## orthorhombic AlAgMg in Cmcm, (110) slab
r²SCAN results
surface energy γ: 0.89 J m⁻²

## Li2MgPd2 in R-3m
rev-vdW-DF2 results
magnetic moment: 0.00 Bohr magnetons per atom

## monoclinic As2Te2Se in P21/c, temperature: 600, bands: hse06, carriers: electrons, doping: 19
phonons at Γ and the response to a field (r²SCAN+rVV10) results
zero-frequency dielectric constant ε(0) given to AMSET: 15.4
ħω_po: 12 meV

## Ag2In2Te3Se in C2
Boltzmann equation in r²SCAN+rVV10 results
coherence fraction κC/(κP + κC) at 300 K from r2SCAN BTE calculations: 8.41 %
max/min LTC anisotropy at 300 K (DFT-r2SCAN + BTE): 1.09
300 K lattice thermal conductivity (LTC) in the lowest-κ direction from r2SCAN Boltzmann transport calculations: 1.07 W/(m K)
⟨Γ/ω⟩ (phonon BTE, r2SCAN, 300 K): 6.15 %
direction-averaged lattice contribution to the thermal conductivity at 300 K from Boltzmann transport theory at the r2SCAN level: 1.11 W/(m K)

## orthorhombic NiK3O4 in Fmm2
r²SCAN+U results
bulk modulus K: 35 GPa

## monoclinic Hf4Cr3Cs2Si3O24 in C2
HSE06 results
theoretical energy band gap: 2.74 eV

## rhombohedral Al4GaAs5 in R3m
r²SCAN results
density ρ: 4.01 g/cm³
formation energy ΔEcp relative to the most competing phases: 4 meV per atom
atomisation energy per atom: 3.74 eV atom⁻¹

## tetragonal Pd12P2H5 in P4mm
r²SCAN results
formation enthalpy: -0.25 eV atom⁻¹

## monoclinic Mo2Lu5O12 in C2
r²SCAN+U results
G: 77 GPa
Young's modulus: 202 GPa

## TaNiB2 in Pnma, (201) surface, no spin
r²SCAN results
work function φ: 4.77 eV

## monoclinic Zn(OH)2·H2O in Cc
r²SCAN results
remark: without LO-TO splitting
highest optical phonon frequency at Γ: 3446 cm⁻¹

## orthorhombic Si2ON2 in Cmc21
HSE06 results
theoretical energy band gap: 6.61 eV

## orthorhombic HfCuTlSe3 in Cmcm, temperature: 300
HSE06 results
BTE-predicted c-direction phonon thermal conductivity κph at 300 K in HSE06: 0.87 W/(m K)

## orthorhombic Ga2Rh3Y in Imma
r²SCAN results
formation enthalpy: -0.83 eV atom⁻¹

## Ba4SnTeS4 in P1
r²SCAN+rVV10 results
formation enthalpy: -1.95 eV atom⁻¹

## cubic AlLiSi in F-43m
r²SCAN results
bulk modulus K: 64 GPa

## Ba2GaPSe2 in Pnma
r²SCAN results
theoretical energy band gap: 1.04 eV

## monoclinic Ti2Al2BiY2RbO12 in Cm
r²SCAN results
high-frequency dielectric constant ε∞ (r2SCAN): 5.03

## Bi2O2Te in C2/m
r²SCAN results
magnetic moment: 0.00 Bohr magnetons per atom

## trigonal Co2WTiNaAs3 in P3m1, (0001) slab, no spin
r²SCAN results
surface energy γ: 0.57 J m⁻²

## orthorhombic Mn2ReB in Cmcm
r²SCAN results
bulk modulus K: 202 GPa

## tetragonal Pt2SrO4 in P42/mmc, gap: HSE06, wavelength: 365, period: 100, width: 30, height: 150
r²SCAN, with independent particles results
thin-film refractive index (n) at λ = 365 nm: 2.18
film k at 365 nm: 0.93

## NiAs-type NiTe
G0W0 from r²SCAN results
inelastic lifetime τ of 2 eV electrons in the G0W0 approximation: 2.9 fs
inelastic mean free path of electrons at 2 eV from one-shot GW: 1.5 nm
inelastic mean free path of electrons at 5 eV from one-shot GW: 2.6 nm
G0W0 hole lifetime at 2 eV: 3.4 fs
G0W0 hole inelastic mean free path at 2 eV: 0.3 nm

## tetragonal SrB5C in P4mm
r²SCAN results
lowest plasma energy Ep over electric-field directions: 4.96 eV
intermediate-to-maximum principal plasma frequency ratio: 1
flat-surface solar absorptance: 35 %
luminous transmittance in daylight (10 nm film): 92 %
−Re(ε)/Im(ε) at a wavelength of 633 nm: 3.02
reflectance R at λ = 633 nm: 75 %